Simulation summary

Q: What does harmonic transition-state theory on r²SCAN+rVV10//rev-vdW-DF2 give for the reaction Hhfac* → hfac* + H* on Al-terminated θ-CuAl2(001) (Hhfac: hexafluoroacetylacetone (enol), hfac: hexafluoroacetylacetonate) (remark: the same calculation in rev-vdW-DF2 missed its lab check on barriers)?
A: The log10(kf/s⁻¹) at 200 °C is 7.3, the log10(kf/s⁻¹) at 300 °C is 8.4, the log10(kf/s⁻¹) at 400 °C is 9.1 and the common logarithm of the reaction probability per molecule striking the surface from the gas at 300 °C is 0.0.

Q: What does PBE0-D3(BJ)//ωB97X-D3(BJ) give for the complex of AlClF2 with SiH2ClF formed when AlF3 and SiH2Cl2 exchange ligands in the gas phase (spin multiplicity 1) (remark: not checked against measurements)?
A: The ΔH(298 K) relative to separated reactants is -84.8 kJ mol⁻¹.

Task: estimate the HSE06 + Boltzmann transport with a constant relaxation time result for SrAg2Si2 (space group I4/mmm) (r²SCAN geometry) (remark: the same calculation in r2SCAN missed its lab check on Hall coefficients for a constant mean free path; a component's sign depends on the scattering that is assumed).
Answer: ordinary Hall coefficient for B ∥ a and ωcτ ≪ 1 at 295 K (RH < 0 for electrons) -1.00 ×10⁻¹⁰ m³/C, low-field ordinary Hall coefficient RH at 295 K for B ∥ c -0.305 ×10⁻¹⁰ m³/C and ordinary RH at 295 K (low-field limit, directional average, negative if electron-like) -0.769 ×10⁻¹⁰ m³/C

Task: estimate the DD-PBE0 on HSE06 geometries result for a complex of interstitial O and interstitial O in corundum (Al2O3) (charge +1, spin 1/2, about C1 symmetry, nucleus: Al with 6 O at 1.77 to 1.98 Å, 1.77 Å from the atom with the most spin).
Answer: ²⁷Al nuclear quadrupole coupling constant (NQCC) -12.0 MHz and atomic spin population (Voronoi partitioning) -0.005 electrons

Task: estimate the rev-vdW-DF2//r²SCAN+rVV10 result for SiMe2(NMe2)2 adsorbed on diamond(100)-(2×1), with one H on each dimer atom (molecular adsorbate, areal density 0.99 nm⁻²) (remark: not checked against measurements).
Answer: ΔE_ads (negative means binding) -0.43 eV

Q: What does LDA give for wurtzite-structure AlN containing 25 at.% magnesium and 25 at.% zirconium relative to total cations (unstressed, disorder represented by a single Al24Mg12Zr12N48 quasirandom cell) (remark: the same calculation in r2SCAN+rVV10 missed its lab check)?
A: The electronic dielectric constant in the basal plane is 5.68 and the ε∞ parallel to c is 6.02.

Q: What does r²SCAN+rVV10 give for SiMe3(OEt) adsorbed on Si(100)-(2×1), with one H on each dimer atom (coverage 0.85 per nm², intact) (remark: not checked against measurements)?
A: The ΔE_ads (negative means binding) is -0.39 eV.

Task: estimate the RPBE on rescaled r²SCAN geometries result for a freestanding 0.76-nm-diameter nanowire oriented along the [110] direction of Cu (space group Fm-3m) (periodic cell of 10 atoms, current parallel to the wire, at 300 K) (remark: not checked against measurements).
Answer: ballistic Landauer conductance 8.00 G₀, ballistic conductance per unit cross-sectional area 1.30 ×10¹⁵ S/m², ballistic conductance per unit area relative to bulk 1.16 and σ/σ_bulk in the constant relaxation time approximation with τ = τ_bulk 1.11

Q: What does binary-encounter-Bethe (BEB) theory on Hartree-Fock orbitals with an ωB97M-V threshold give for gaseous PdCpF (name: (cyclopentadienyl)fluoropalladium) (remark: not checked against measurements; Hartree-Fock's electronic state may differ from DFT's; a ground state's spin is unsure)?
A: The total electron-impact ionization cross section at 10 eV is 0.318 Å², the total electron-impact ionization cross section at 12 eV is 0.885 Å², the total electron-impact ionization cross section at 15 eV is 1.88 Å², the total electron-impact ionization cross section at 20 eV is 4.69 Å², the total electron-impact ionization cross section at 30 eV is 9.41 Å² and the total electron-impact ionization cross section at 50 eV is 13.8 Å².

Q: What does CCSD(T)//ωB97X-D3(BJ) give for the gas-phase dissociative electron attachment e⁻ + CFClBrI → CFClBr + I⁻ (remark: not checked against measurements)?
A: The thermodynamic threshold energy at 0 K is -1.09 eV.

Q: What does r²SCAN + Boltzmann transport with a constant mean free path give for TaOsTe4 (space group Pmn21) (r2SCAN structure, axes a < b < c) (remark: this method missed its lab check; without dispersion, so weakly bound layers or chains may lie too far apart; so anisotropic that a polycrystal's value can lie far from the mean)?
A: The Hall carrier concentration nH at 295 K (from the magnitude of the mean RH) is 0.303 ×10²² cm⁻³ and the Hall mobility μH at 295 K per nanometer of mean free path is 3.13 cm² V⁻¹ s⁻¹.

Q: What does transition-state theory on r²SCAN+rVV10 give for tetrakis(dimethylamido)hafnium adsorbed on a full inhibitor layer of ethanol (bound by EtOH + OH* → C2H5O* + H2O; 3.4 per nm²), less one molecule per cell, on amorphous MoO3 slab with a surface OH density of 4.1 per nm², modeling the native oxide on molybdenum (surface cell area 1.46 nm², p = 10 Pa) (remark: not checked against measurements; a structure isn't fully relaxed; one patch of a glass that a learned potential made; with estimated vibrations)?
A: The log10 θ_mol,eq (fractional, non-reactive) at 250 °C is 0.0.